Calculated properties

Compound	Space group	Case	Method	Remark	Result
PNO	Cc, monoclinic	(001) biaxial strain, ε = +3%	vdW-DF3-opt2	-	E_strain 4.816 meV atom⁻¹; mean in-plane normal stress in the tension-positive convention 2.166 GPa
caesium lead bromide	R-3c, rhombohedral	(0001) biaxial strain, ε = -1.5%	DFT-LDA	-	E_strain 1.677 meV atom⁻¹; mean in-plane normal stress in the tension-positive convention -0.466 GPa
4H-ZnS	P63mc	+2.25% shear strain between [1-100] and [11-20]	MACE-MPA-0+D3(BJ) (machine-learned potential)	-	E_strain 0.895 meV atom⁻¹; shear stress τ 0.655 GPa
CdCu2SiS2Te2	C2, monoclinic	uniaxially strained by +1% along [001]	AM05+U	-	E_strain 0.327 meV atom⁻¹; uniaxial tensile stress (negative in compression) 0.470 GPa
Cu8PtNi	P4/m, tetragonal	(001) biaxial strain, ε = -0.8%	HSE06 hybrid DFT	-	E_strain 0.869 meV atom⁻¹; mean in-plane normal stress in the tension-positive convention -1.279 GPa
TlInSeCl6	I-4	-2.4% uniaxial strain along [001]	MACE-MPA-0 (machine-learned potential)	doubtful: the cell's symmetry or starting geometry may have kept it from a lower structure	E_strain 4.862 meV atom⁻¹; uniaxial tensile stress (negative in compression) 0.172 GPa
wurtzite boron monophosphide	P63mc, hexagonal	ε_biax = +2.25% in the (11-20) plane, all other strains zero	DFT (PBEsol)	-	E_strain 15.12 meV atom⁻¹; mean in-plane normal stress in the tension-positive convention 9.578 GPa
AgPtW	P4/nmm, tetragonal	(001) biaxial strain, ε = -2.4%	EAM (force field)	-	E_strain 6.209 meV atom⁻¹; mean in-plane normal stress in the tension-positive convention -2.833 GPa